First-principles data

Sc2SiS (space group R-3m); GGA-PBEsol; min. optical phonon freq. at Γ (imag. as negative) 194.5 cm^-1
KCuS (space group P-6m2); DFT-LDA; min. optical phonon freq. at Γ (imag. as negative) 121.8 cm^-1